First-principles data

crystal & system & theory & remark & result \\
\hline
CH$_3$-terminated amorphous SiO$_2$ (4.1 Si-CH$_3$ nm⁻²) & C atom (in a molecule with no bond to the surface; bonded to H, C and 2 Co) of intact adsorbed dicobalt hexacarbonyl tert-butylacetylene, coverage 0.69 per nm² & r²SCAN on r²SCAN+rVV10 geometries & one small patch, and a learned potential made the glass & C Bader charge (ground state) -0.29 e; Bader charge of C with the core hole (hole charge included) -1.25 e; extra electrons in the adsorbate's Bader volumes with the core hole relative to the ground state (overestimate of charge transfer) 0.04 \\
InGaZnO$_4$ in a low-density amorphous state at 4.75 g/cm³ & O atom (neighbours Zn at 2.05 Å (which has 4 O), Zn at 2.05 Å (4 O), In at 2.10 Å (5 O), In at 2.21 Å (5 O)), defect-free, quenched sample 4, 1 eV broadening, energy scale calibrated to ZnO's measured peak & r²SCAN with a full core hole & such values missed their lab check; a learned potential made the glass & onset energy of the oxygen K-edge NEXAFS spectrum at the 0.25 Mb level 531.70 eV; O K-edge absorption centroid position in the 528–548 eV window 538.42 eV; location of the 1st of 4 maxima in the O K-edge absorption cross-section 534.2 eV; position of the 2nd of 4 oxygen K-edge absorption peaks 536.2 eV; hν at O K-edge XAS peak 3 of 4 538.4 eV; photon energy of the 4th of 4 absorption maxima at the oxygen K edge 545.8 eV \\